Simulation summary

With ωB97X-D3(BJ), we obtain for the exchange reaction SiH₃N(CH₃)₂(g) + BCl₃(g) → SiH₂ClN(CH₃)₂(g) + BHCl₂(g) a Si-H distance (reacting bond in the first reactant) of 1.49 Å, a Si-H Mayer bond order (reacting bond in the first reactant) of 0.95, a Hirshfeld charge on the Si in the first reactant of 0.34 e, a B-Cl distance (reacting bond in the second reactant) of 1.74 Å, a B-Cl Mayer bond order (reacting bond in the second reactant) of 1.33 and a Hirshfeld charge on the B in the second reactant of 0.16 e. Calculations on the second transition state in the aqueous oxidation of the Si-H bond of Si(GeH3)(OH)2-H (a cluster model of SiGe) by H2O2 (3 further explicit waters, etchant at 1 mol/L, multistep oxidation; at this point: H-O forms, Si-H breaks, O-O breaks and H transfer) with B3LYP-D4/C-PCM yield a Si-H distance (bond to the leaving group) of 1.589 Å and a magnitude of the imaginary frequency of 597 cm-1.